Al2Cu8NiRu (P3m1), platinum-on-nickel substitution (Pt_Ni), 1 in 4 by DFT (PBEsol) -> substitution energy -0.28 eV
Mg3O11Ta6 (P-3m1), bromine-on-oxygen substitution (Br_O) (next to 4 Ta), 1 in 22 by DFT (PBEsol) -> substitution energy 7.09 eV
ScGa3Al3N7 (Cm), Ge substituting for Al (site 2 of 3), 1 in 9 by r2SCAN meta-GGA -> substitution energy 4.39 eV
AgAl7 (R-3m), gallium-on-aluminum substitution (Ga_Al) (site 1 of 4), 1 in 28 by r2SCAN meta-GGA -> substitution energy 0.22 eV
Ga6LaSc (P4/mmm), indium-on-gallium substitution (In_Ga) (next to 8 Ga and 4 La), 1 in 24 by HSE06 hybrid DFT -> substitution energy 0.27 eV
PtAuGa2 (P-3m1), Pd substituting for Au, 1 in 9 by DFT (PBEsol) -> substitution energy -0.66 eV
neptunium disilicide (C2/c), calcium-on-neptunium substitution (Ca_Np), 1 in 8 by optPBE-vdW (remark: doubtful: it includes the strain energy of another functional's geometry) -> substitution energy 0.04 eV
Ca2CuGe3Zn4 (C222), arsenic-on-germanium substitution (As_Ge) (4-fold site), 1 in 9 by HSE06 hybrid DFT -> substitution energy -0.33 eV
ClNa3O4W (P4/nmm), sulfur-on-oxygen substitution (S_O), 1 in 16 by MS0 (remark: doubtful: it includes the strain energy of another functional's geometry) -> substitution energy 2.80 eV
scheelite-type strontium tungsten oxide, copper-on-tungsten substitution (Cu_W), 1 in 8 by r2SCAN meta-GGA -> substitution energy 12.92 eV
Co2LaPSi (I4mm), selenium-on-phosphorus substitution (Se_P), 1 in 5 by DFT (PBEsol) -> substitution energy 0.73 eV
FrTe (Pbam), antimony-on-tellurium substitution (Sb_Te), 1 in 16 by DFT (PBEsol) -> substitution energy 1.36 eV
AgCuHf2 (P4mm), nickel-on-silver substitution (Ni_Ag), 1 in 8 by r2SCAN meta-GGA -> substitution energy -0.29 eV
Al5InP6 (C222), silicon-on-phosphorus substitution (Si_P) (next to 3 Al and 1 In), 1 in 12 by r2SCAN meta-GGA (remark: doubtful) -> substitution energy 2.61 eV
K8Na3Tl13 (R-3m), barium-on-potassium substitution (Ba_K) (12-fold site), 1 in 8 by rMS-RPBEl (remark: doubtful: it includes the strain energy of another functional's geometry) -> substitution energy -0.64 eV
O8Ta2Zn3 (C2/c), bromine-on-oxygen substitution (Br_O) (site 3 of 4), 1 in 16 by r2SCAN meta-GGA -> substitution energy 5.28 eV
barium titanium oxide (Pm), germanium-on-oxygen substitution (Ge_O) (next to 1 Ti), 1 in 18 by HSE06 hybrid DFT -> substitution energy 9.01 eV
Cu2Rh (P-3m1), iron-on-rhodium substitution (Fe_Rh), 1 in 9 by r2SCAN+rVV10 (remark: doubtful) -> substitution energy -0.23 eV
SrAl3Si (I4mm), Ge substituting for Si, 1 in 5 by PET-MAD-S 1.6 (machine-learned potential) -> substitution energy -0.23 eV
Al5Mo (R-3c), bismuth-on-molybdenum substitution (Bi_Mo), 1 in 8 by BLYP (remark: doubtful: it includes the strain energy of another functional's geometry) -> substitution energy 5.14 eV
rhombohedral elemental bismuth (R-3m), cadmium on a lattice site (Cd_Bi), 1 in 32 by HSE06 hybrid DFT (remark: doubtful) -> substitution energy 0.80 eV
RhCu8 (I4/mmm), Li substituting for Cu (next to 10 Cu and 2 Rh), 1 in 24 by r2SCAN+SOC (remark: doubtful: it includes the strain energy of another functional's geometry) -> substitution energy -0.17 eV
chalcopyrite copper gallium disulfide, bismuth-on-sulfur substitution (Bi_S), 1 in 16 by DFT-LDA (remark: doubtful: it includes the strain energy of another functional's geometry) -> substitution energy 2.97 eV
Ag7Pd5SbSn3 (Pm), zinc-on-silver substitution (Zn_Ag) (site 6 of 7), 1 in 14 by MACE-MPA-0 (machine-learned potential) -> substitution energy -0.28 eV